crystal, symmetry, system, theory, remark, result
Sn₂Au₂Sr, No. 139, on the lattice of SrAu2Al2, HSE06, -, density of states N(E) averaged over approximately EF ± 0.2 eV 0.302 states/eV per atom
PdPtHf₂, No. 38, -, HISS, -, density of states N(E) averaged over approximately EF ± 0.2 eV 0.429 states/eV per atom; average Fermi velocity 4.163 10⁵ m/s
BaNiCu2, R-3m, -, mBEEF, -, density of states N(E) averaged over approximately EF ± 0.2 eV 0.533 states/eV per atom; average Fermi velocity 4.915 10⁵ m/s
Cu3Zn2Al, Cmmm, on the lattice of Au3Zn2Al, r2SCAN+D3(BJ)-ATM+SOC, -, density of states N(E) averaged over approximately EF ± 0.2 eV 0.221 states/eV per atom
ordered Ga₀.₅Al₁.₅NSb, No. 35, -, PBEsol, -, density of states N(E) averaged over approximately EF ± 0.2 eV 0.233 states/eV per atom
Zr2NbCo2, Immm, +2.4% biaxial strain in the (001) plane, OFR2, -, density of states N(E) averaged over approximately EF ± 0.2 eV 0.873 states/eV per atom
HfTiNS, P-3m1, -, HISS, -, density of states N(E) averaged over approximately EF ± 0.2 eV 0.325 states/eV per atom
CuY₄La, No. 123, -, PBEsol, -, density of states N(E) averaged over approximately EF ± 0.2 eV 1.533 states/eV per atom; G_VRH 22.32 GPa; Hill Young's modulus EH 57.52 GPa; second-order elastic constant C11 82.82 GPa; second-order elastic constant C12 23.17 GPa; second-order elastic constant C13 36.78 GPa
AgPt₃Mo₄, No. 35, -, HSE06, -, density of states N(E) averaged over approximately EF ± 0.2 eV 0.461 states/eV per atom
Bi₂SrSe₆, No. 162, -, PBEsol, -, density of states N(E) averaged over approximately EF ± 0.2 eV 0.514 states/eV per atom
vanadium aluminium carbide MAX phase, -, "+4.5% uniaxial strain along [1-100], other dimensions held", optB88-vdW, -, density of states N(E) averaged over approximately EF ± 0.2 eV 0.643 states/eV per atom; strain-induced change in total energy 23.25 meV per atom; uniaxial stress (tension positive) 12.73 GPa
FeMoCr₂, No. 225, -, r2SCAN, not the ground state; doubtful, density of states N(E) averaged over approximately EF ± 0.2 eV 0.718 states/eV per atom; average Fermi velocity 2.451 10⁵ m/s; spin polarization near EF 44.65 %; maximum spin magnetic moment on a single atom 3.066 μ_B
RuMnHf₂, No. 225, -, WC, -, density of states N(E) averaged over approximately EF ± 0.2 eV 0.865 states/eV per atom; average Fermi velocity 3.633 10⁵ m/s; spin polarization near EF -38.13 %; maximum spin magnetic moment on a single atom 0.408 μ_B
GaZn₂CuSr, No. 44, -, PBEsol+D3(BJ), -, density of states N(E) averaged over approximately EF ± 0.2 eV 0.501 states/eV per atom
PdPt, No. 187, -, HSE12, -, density of states N(E) averaged over approximately EF ± 0.2 eV 1.098 states/eV per atom; average Fermi velocity 4.357 10⁵ m/s
TiWC₂, No. 166, -, HISS+SOC, -, density of states N(E) averaged over approximately EF ± 0.2 eV 0.221 states/eV per atom; average Fermi velocity 7.906 10⁵ m/s
Al₃Cu₂Sr, No. 191, -, LDA, -, density of states N(E) averaged over approximately EF ± 0.2 eV 0.320 states/eV per atom
Pd₃Ir₃Ge₂Si, No. 38, -, HSE06, -, density of states N(E) averaged over approximately EF ± 0.2 eV 0.294 states/eV per atom
MnCsSe₂, No. 119, -, r2SCAN, -, density of states N(E) averaged over approximately EF ± 0.2 eV 0.526 states/eV per atom; average Fermi velocity 2.763 10⁵ m/s; spin polarization near EF 100 %; maximum spin magnetic moment on a single atom 4.086 μ_B
Sc₃Ge, No. 221, -, PBEsol, -, density of states N(E) averaged over approximately EF ± 0.2 eV 1.693 states/eV per atom; average Fermi velocity 2.077 10⁵ m/s; intraband plasma frequency ωp (isotropic average) 3.897 eV; direction-averaged ρλ 9.124 10⁻¹⁶ Ω m²
Sn₃Cu₂, No. 164, -, HSE06, -, density of states N(E) averaged over approximately EF ± 0.2 eV 0.378 states/eV per atom
InGa4PSb4, R3m, -, HSEsol, -, density of states N(E) averaged over approximately EF ± 0.2 eV 0.029 states/eV per atom
Co₄Fe₃Ge, No. 123, at 4 GPa, LDA (VWN), -, density of states N(E) averaged over approximately EF ± 0.2 eV 0.926 states/eV per atom; spin polarization near EF -58.51 %; maximum spin magnetic moment on a single atom 2.745 μ_B
Al₃IrHf₃Si₂, No. 189, -, HSE06, -, density of states N(E) averaged over approximately EF ± 0.2 eV 0.418 states/eV per atom